DFT results

Q: What does r²SCAN+rVV10 give for a free-standing (0001) film of 6 cation layers cut from wurtzite (P63mc) GaN (2×2 cell, with 1 × (OH⁻ added on the positive face and H⁺ added on the negative face) per 35 Å² cell) (remark: not checked against measurements; unsure, as the film's gap is nearly or fully closed in r2SCAN+rVV10; only metastable; rough)?
A: The ΔE(S→T) is -0.5 eV.